{"compound": "ScAu2In", "space_group": "Fm-3m", "system": "r2SCAN structure", "method": "DFT (r2SCAN)", "product ρλ of resistivity and mean free path (constant mean free path) [×10⁻¹⁶ Ω m²]": 11.2}
{"compound": "hydroxylated α-cristobalite SiO₂(101) (single silanols, 4.9 OH/nm²)", "system": "band of the Mo-C stretch of C bonded to Mo and O (mixed with the skeletal bend at C bonded to Mo and O; the higher in wavenumber of 2 such; one mode per cell) at the reacting site after the step Mo(CO)6 → Mo(CO)5* + CO, supercell cross-section 1.6 nm²", "method": "DFT (PBEsol)", "remark": "the product may have lower forms", "mean length of the stretching bonds [Å]": 1.950}
{"compound": "(2,4-dimethylpentadienyl)(ethylcyclopentadienyl)ruthenium adsorbed on Mo(110), with half a layer of O in threefold hollows (2×1)", "system": "molecular adsorbate, areal density 0.89 nm⁻²", "method": "r2SCAN+rVV10", "remark": "not checked against measurements", "adsorption energy (negative if bound) [eV]": -1.28}
{"compound": "Al vacancy on Al-terminated θ-CuAl2(110)", "system": "outermost atoms shifted to the lowest-energy configuration found without enlarging the as-cut cell", "method": "DFT (r2SCAN)", "remark": "not checked against measurements", "effective formation energy (against the bulk, stoichiometric crystal at 300 °C) [eV]": 0.49}